Within r2SCAN+rVV10, a surface O atom (bonded to 2 Hf, and to Cl of the adsorbate; level with the adsorbate-free surface's top heavy atom) beside reacted ClF3 (split into ClF2 (on Hf and O) and F (on Hf)) on OH-terminated m-HfO₂(001) (7.6 bridging OH nm⁻²) (θ = 0.95 nm⁻²) (remark: other products may be lower) is found to have a shortest O-Hf bond distance of 2.28 Å, a maximum bond distance r_max(O–Hf) of 2.30 Å and a surface–adsorbate O–Cl bond length of 1.59 Å.